buckled-dimer p(2×2) phase of the clean Si0.5Ge0.5 (100) face, reaction PCl3 → PCl2* + Cl*, 1.22 nm² cell | r2SCAN+rVV10 (remark: one random arrangement of the alloy) | r(P–Ge) for the bond formed, product structure: 2.37 angstrom | r(Cl–Si) for the bond formed, product structure: 2.08 angstrom
LuCoGe2 (Cmcm), r2SCAN structure, axes a < c < b | r2SCAN + spin-orbit coupling | G/A (ballistic) across (111): 0.669 ×10¹⁵ S/m²
single Mo atom adsorbed on a pseudomorphic Ta bilayer on W(110) | transition-state theory on PBEsol with r2SCAN+rVV10's prefactor (remark: not checked against measurements; the added element's arrangement is assumed) | per-path rate constant for hopping in the lowest-barrier direction at 25 °C: 15000 s⁻¹ | per-path rate constant for hopping in the lowest-barrier direction at 100 °C: 680000 s⁻¹ | per-path rate constant for hopping in the lowest-barrier direction at 250 °C: 5.2e+07 s⁻¹ | per-path rate constant for hopping in the lowest-barrier direction at 400 °C: 5.8e+08 s⁻¹
Ba-doped rutile TiO2 with 1 Ba replacing Ti and 2 interstitial H per 16 formula units, lowest arrangement found, stress-free, space group P1, the ideal rutile cell's axes a ≤ b | PBEsol on r2SCAN+rVV10 geometries (remark: not checked against measurements; the rutile cell is partly reconstructed; the rutile cell can't hold a distortion that may lower it) | average BEC of Ti along a: 5.63 e | mean Born effective charge Z*_bb of Ti: 5.78 e | average Born effective charge of Ti along the c axis: 6.90 e | average BEC of Ba along a: 2.90 e | mean Born effective charge Z*_bb of Ba: 2.98 e | average Born effective charge of Ba along the c axis: 3.30 e
an isolated pair of neutral P and Cd atoms, lowest electronic state found, the interaction energy over the bare nuclei's repulsion | scalar-relativistic r2SCAN (remark: not checked against measurements) | screening function at r = 0.6 Å: 0.0447 | screening function at r = 0.7 Å: 0.0321 | screening function at r = 0.8 Å: 0.0224 | screening function at r = 0.9 Å: 0.0153 | screening function at r = 1 Å: 0.0106 | screening function at r = 1.1 Å: 0.00742
amorphous InZnO_x (In/Zn = 5/1), O atom (bonded to 4 In; 2.80 Å from the defect) at an O vacancy holding two H (charge +2; as one H on metal and a hydroxyl; the missing O was bonded to 3 In; nearest metals In at 2.1 Å, In at 2.1 Å, In at 2.3 Å, In at 3.4 Å and In at 3.6 Å) | r2SCAN (remark: not checked against measurements; a learned potential made the glass; includes a lasting rearrangement of the glass; without the cell's charged background, about 0.2 eV higher per unit of positive charge; with the core hole its sign may differ) | initial-state O 1s core-level shift (CLS) from the mean O binding energy in the defect-free film: 0.14 eV | initial-state ΔBE(O 1s) vs. the same atom without the defect: 0.28 eV
anatase titanium dioxide (I41/amd, No. 141), Pd(i) | r2SCAN (remark: the spin is unsure; a lower state may be missing) | unpaired electron count at charge +4: 0.0 | unpaired electron count at charge +2: 0.0 | unpaired electron count at charge +1: 1 | unpaired electron count at charge 0: 0.0 | μ_Pd in the PAW sphere at defect charge state q = +1: 0.62 μB
OSG network (SiCOH) of composition Si27C18O45H54 with 1.5 silicon atoms per CH3 group, reaction Si-O + NH3 → Si-NH2 + H-O of one molecule with one Si-O bond, at one 1.64 Å bond picked for a low transition state, with the attacked Si bonded to 3 O and 1 C, and the leaving O to 2 Si at an angle of 130° to the bond, in the product | r2SCAN+rVV10 (remark: the glass is a bond-switching model) | net charge on the attacked Si by Bader partitioning: 3.12 e | q_Bader(leaving O): -1.51 e | Bader charge of the molecule-derived N: -1.59 e | Bader charge of the transferred hydrogen: 0.66 e
isolated B⁰–Pd⁰ atom pair, lowest electronic state found, classical scattering by the repulsive part of the potential, by centre-of-mass energy | scalar-relativistic CCSD(T) (remark: not checked against measurements; less sure, as one determinant describes the pair poorly) | elastic momentum-transfer cross section Q_m at 100 eV: 2.28 Å² | elastic momentum-transfer cross section Q_m at 300 eV: 1.37 Å² | elastic momentum-transfer cross section Q_m at 1000 eV: 0.630 Å² | elastic momentum-transfer cross section Q_m at 3000 eV: 0.273 Å²
bare m-ZrO2(-111) surface, etch step Cl2(g) → Cl (on 1 O and 1 Zr) + Cl (on 2 Zr) (Cl2 breaking its Cl-Cl bond), 1.33 nm² cell | ωB97M-V//r2SCAN+rVV10 (remark: not checked against measurements) | binding energy of the reactant on the surface before reaction (negative if bound): -0.48 eV | energy of reaction, separated reactants to product: -1.54 eV
amorphous InGaZnO_x (In/Ga/Zn molar ratio 4/2/3), mean spectrum of 32 random O atoms, defect-free, 1 eV broadening, energy scale calibrated to ZnO's measured peak | r2SCAN with a full core hole (remark: such values missed their lab check; a learned potential made the glass) | photon energy at which the O K-edge absorption cross section first reaches 0.25 Mb: 531.76 eV | center of mass of the O K-edge XAS spectrum between 528 and 548 eV: 538.53 eV | O K-edge NEXAFS peak energy (sole peak): 534.2 eV
C2H3N3 binding to [Zn(C2H3N3)(H2O)5]²⁺ in water (giving [Zn(C2H3N3)2(H2O)4]²⁺ + H2O), ligand, in any protonation state: 1,2,4-triazole | ωB97M-V/C-PCM//B3LYP-D4 with no outer waters (remark: the same calculation in ωB97M-V/SMD missed its lab check) | log₁₀ K_bind (25 °C): 1.0
amorphous GeS2, reaction Ge-S + HF → Ge-F + H-S of one molecule with one Ge-S bond, at one 2.27 Å bond picked as typical, with the attacked Ge bonded to 4 S, and the leaving S to 2 Ge at an angle of 82° to the bond | transition-state theory on r2SCAN+rVV10 (remark: not checked against measurements; a learned potential made the glass; may be several orders of magnitude too high; no tunnelling or back reaction) | common logarithm of the rate constant in s⁻¹ at T = 25 °C, given a molecule neighboring the bond: -7.6 | common logarithm of the rate per bond in s⁻¹ at sorption equilibrium with 1 bar of gas at 25 °C: -9.7
aqueous Si–O hydrolysis (cluster: Si(OH)2F-OSi(OH)3, model for: SiO2, reagent: H2O, assisting species: H3PO4), 3 further explicit waters, etchant at 1 mol/L, associative path | PBE0-D3(BJ)/SMD//B3LYP-D4 (remark: this method missed its lab check; in ωB97M-V/SMD it lies below a neighboring minimum, so is no barrier from that side) | ΔG(TS2, 2 H transfers) vs. separated reactants at 25 °C: 42.3 kJ mol⁻¹ | Gibbs free energy change from the isolated reactants to transition state 3 (silicon–oxygen bond scission) at 25 °C: 46.6 kJ mol⁻¹
PdIn (Pm-3m, No. 221) | PBEsol | unit-cell parameter a: 3.247 angstrom [lab value: a = 3.249 Å (B2)]
amorphous SiO2 surface with 1.4 free OH/nm², etch step (*O)3Si(OH) + HCl(g) → (*O)2SiCl(OH) + *OH (HCl breaking the Si-O back bond), at the Si that starts bonded to O at 1.62, O at 1.64, O at 1.64 and O at 1.66 Å, whose 1.66 Å bond breaks, 1.45 nm² cell | HSE06-D3(BJ)//r2SCAN+rVV10 (remark: r2SCAN+rVV10 missed its lab check on barriers; one patch of a glass that a learned potential made; one site of one small amorphous model; other bonds change too; the surface is metastable, as it has a lower form) | forward barrier from the adsorbed state: 1.21 eV | TS energy relative to isolated reactants: 0.73 eV | backward barrier: 2.28 eV | E_a,overall (largest value of later-state energy minus earlier-state energy): 1.21 eV